Simulation summary

α-Al2O3 in R-3c, Y on Al's site next to Zn on Al's site, charge +1, spin 1, about C1 symmetry, nucleus: Zn with 4 O at 1.87 to 2.05 Å, part of the defect, 2.51 Å from the atom with the most spin
functional: PBEsol on HSE06 geometries
remark: the isotropic part lacks core polarization
isotropic hyperfine coupling constant of ⁶⁷Zn: -8.35 MHz
Zn-67 anisotropic HFCC A$_{dip}$ (A∥ = A$_{iso}$ + 2A_dip): -2.15 MHz

wurtzite AlN in P63mc, Li on Al's site next to Zn on Al's site, charge -1, spin 1, about Cs symmetry, nucleus: Zn with 4 N at 1.98 to 2.04 Å, part of the defect, 3.16 Å from the atom with the most spin
functional: DFT-HSE06
remark: the isotropic part lacks core polarization
isotropic hyperfine coupling constant of ⁶⁷Zn: -11.7 MHz
Zn-67 anisotropic HFCC A$_{dip}$ (A∥ = A$_{iso}$ + 2A_dip): -1.74 MHz

IGZO in No. 10, (Hf$_{In}$–Zn$_{Ga}$) defect complex, Ga and Zn ordered in rows, charge +1, spin 1/2, on the In site with 6 O at a mean 2.19 Å, about Cs symmetry, nucleus: Zn with 5 O at 1.96 to 2.20 Å, 2.05 Å from the atom with the most spin, mean of 2 alike
functional: DD-PBE0 on HSE06 geometries
remark: the isotropic part lacks core polarization
isotropic hyperfine coupling constant of ⁶⁷Zn: -11.5 MHz
Zn-67 anisotropic HFCC A$_{dip}$ (A∥ = A$_{iso}$ + 2A_dip): -0.54 MHz

wurtzite zinc(II) oxide in No. 186, (Ag$_{Zn}$–Al$_{Zn}$) defect complex, charge +1, spin 1/2, about C1 symmetry, nucleus: Zn with 4 O at 1.96 to 1.98 Å, 3.15 Å from the atom with the most spin
functional: DFT-HSE06
remark: the isotropic part lacks core polarization
isotropic hyperfine coupling constant of ⁶⁷Zn: -6.44 MHz
Zn-67 anisotropic HFCC A$_{dip}$ (A∥ = A$_{iso}$ + 2A_dip): -1.17 MHz